First-principles data

Calculations on a vacancy of O next to a vacancy of O in wurtzite BeO (P63mc) (charge 0) with r²SCAN (remark: leaves out electrons in basins with no nucleus) yield a Bader charge of one Be atom 0.9 Å from the defect center of 1.26 e, a Bader charge of one Be atom 1.7 Å from the defect center of 1.59 e, an average partial charge from Bader analysis of 2 beryllium atoms 2.1 Å away from the defect center of 1.62 e, an average partial charge from Bader analysis of 2 oxygen atoms 2.3 Å away from the defect center of -1.75 e, an average partial charge from Bader analysis of 2 beryllium atoms 2.6 Å away from the defect center of 1.63 e and a Bader charge of one Be atom 2.8 Å from the defect center of 1.63 e.